Computed values

According to r2SCAN, Mg3PdCu [Cmcm, orthorhombic] has an average DOS within approximately ±0.2 eV of the Fermi level of 0.323 states/eV per atom.

At the PBEsol level, a (1 0 0)-oriented LaZnAs2 surface [P4/nmm, tetragonal] (film thickness 8.1 Å) shows an average DOS within approximately ±0.2 eV of the Fermi level of 0.216 states/eV per atom.

At the HSE06 level, the (100) surface of Nb4Pt [Fmmm] (3.4 Å film) (remark: doubtful) shows an average DOS within approximately ±0.2 eV of the Fermi level of 0.822 states/eV per atom.

According to r²SCAN+D3(BJ)-ATM, a (11-20)-oriented Ti2PdN surface [P6_3/mmc, hexagonal] (film thickness 4.4 Å) has an average DOS within approximately ±0.2 eV of the Fermi level of 0.755 states/eV per atom.

At the r2SCAN level, a (10-10)-oriented GdPdTl surface [P-62m, hexagonal] (film thickness 13.3 Å) shows an average DOS within approximately ±0.2 eV of the Fermi level of 0.644 states/eV per atom, a spin polarisation near the Fermi level of 2.57 % and a largest single-site spin moment (m_max) of 7.223 Bohr magnetons.

According to r2SCAN, a (10-10)-oriented Mg3NiIn3Ge2 surface [P-62m, hexagonal] (film thickness 18.8 Å) has an average DOS within approximately ±0.2 eV of the Fermi level of 0.282 states/eV per atom.

At the r2SCAN level, the (100) surface of D023 MgAg3 [I4/mmm] (10.2 Å film) (remark: doubtful) shows an average DOS within approximately ±0.2 eV of the Fermi level of 0.360 states/eV per atom.

At the PBEsol level, a (0 0 1)-oriented surface of UAs (uranium monoarsenide) [Fm-3m, cubic] (film thickness 8.5 Å) shows an average DOS within approximately ±0.2 eV of the Fermi level of 2.981 states/eV per atom, a spin polarisation near the Fermi level of 79.81 % and a largest single-site spin moment (m_max) of 1.970 Bohr magnetons.

At the r2SCAN level, a (1 0 0)-oriented LuMn2Ge2 surface [I4/mmm, tetragonal] (film thickness 3.8 Å) shows an average DOS within approximately ±0.2 eV of the Fermi level of 0.471 states/eV per atom, a spin polarisation near the Fermi level of 5.35 % and a largest single-site spin moment (m_max) of 3.885 Bohr magnetons.

At the HSE06 level, Nb5In2 [C2/m, monoclinic] shows an average DOS within approximately ±0.2 eV of the Fermi level of 0.638 states/eV per atom.

According to LDA, a (11-20) film of Y2AsSb (about 8 Å thick (on the ordered crystal's own axes)) has an average DOS within approximately ±0.2 eV of the Fermi level of 0.153 states/eV per atom.

At the r2SCAN level, a (0 0 1)-oriented Au4Si surface [C222_1, orthorhombic] (film thickness 7.8 Å) shows an average DOS within approximately ±0.2 eV of the Fermi level of 0.346 states/eV per atom.

At the BLYP level, a (0 0 1)-oriented Ni2SeTe2 surface [P-1, triclinic] (film thickness 9.9 Å) shows an average DOS within approximately ±0.2 eV of the Fermi level of 0.694 states/eV per atom.

According to PBEsol, a thin film exposing the (11-20) face of RbPdF6 (thickness ≈ 8 Å, indices referred to the ordered cell, Cl substituted for the outermost F) (remark: doubtful: the average over energy may be far from the value at the Fermi level itself, and can even change the other way) has an average DOS within approximately ±0.2 eV of the Fermi level of 0.699 states/eV per atom.

According to N12, a (10-11)-oriented Ta7Cr6 surface [R-3m, rhombohedral] (film thickness 4.2 Å) has an average DOS within approximately ±0.2 eV of the Fermi level of 1.375 states/eV per atom.

At the r2SCAN level, a 2D slab of Ti2ZrMoSe8 [C2/m, monoclinic] (thickness 1 layer) shows an average DOS within approximately ±0.2 eV of the Fermi level of 0.263 states/eV per atom, a spin polarisation near the Fermi level of 72.24 % and a largest single-site spin moment (m_max) of 1.618 Bohr magnetons.

At the HISS+SOC level, a thin film exposing the (001) face of Au3Cu2 (approximately 13 Å in thickness, {111}-oriented in the parent tetragonal frame, silver in place of the outermost gold) (remark: doubtful) shows an average DOS within approximately ±0.2 eV of the Fermi level of 0.247 states/eV per atom.

At the PBEsol level, a (11-20)-oriented Ti2ZrMoC4 surface [R3m, rhombohedral] (film thickness 7.8 Å) shows an average DOS within approximately ±0.2 eV of the Fermi level of 0.379 states/eV per atom.

According to r²SCAN+SOC, a (1 1 0)-oriented HfPdCuGa surface [F-43m, cubic] (film thickness 8.8 Å) has an average DOS within approximately ±0.2 eV of the Fermi level of 0.569 states/eV per atom.

According to r2SCAN, SrPtZn [P-6m2, hexagonal] has an average DOS within approximately ±0.2 eV of the Fermi level of 0.345 states/eV per atom and an average band velocity magnitude at E_F of 7.445 10⁵ m/s.

According to HSE06, a (1 1 0)-oriented TaTcIrAl surface [F-43m, cubic] (film thickness 13.1 Å) has an average DOS within approximately ±0.2 eV of the Fermi level of 0.256 states/eV per atom.

According to LDA, a (0 0 1)-oriented monoclinic NiTi surface (film thickness 9.3 Å) has an average DOS within approximately ±0.2 eV of the Fermi level of 0.884 states/eV per atom.

According to r2SCAN, the (110) surface of UNi2Sn [Fm-3m] (4.5 Å film) has an average DOS within approximately ±0.2 eV of the Fermi level of 1.103 states/eV per atom, a spin polarisation near the Fermi level of 37.57 % and a largest single-site spin moment (m_max) of 2.354 Bohr magnetons.

According to r²SCAN+SOC, a (1 0 0)-oriented Y2Pd2In surface [P4/mbm, tetragonal] (film thickness 7.7 Å) (remark: doubtful) has an average DOS within approximately ±0.2 eV of the Fermi level of 0.610 states/eV per atom.